{"compound": "InGaZnO4 in a low-density amorphous state at 5.24 g/cm³", "system": "O atom (bonded to 3 Ga at 1.85 to 1.89 Å), non-defective cell, melt-quench realization 8", "method": "r2SCAN", "remark": "such values missed their lab check; a learned potential made the glass", "¹⁷O quadrupole coupling C_Q (eQV_zz/h) [MHz]": 5.75, "asymmetry parameter η of the electric field gradient tensor": 0.08}